Simulation summary

TiNbCo4 (space group #216) (1:1 superlattice) was studied in HSE06 (remark: doubtful), where its magnetic moment equals 0.66 μB/atom. Within HSE06, FeCoSi (space group #62) (remark: doubtful: it relaxed to a cell whose proportions differ from the given one's by over 8%) is found to have a magnetic moment of 1.11 μB/atom.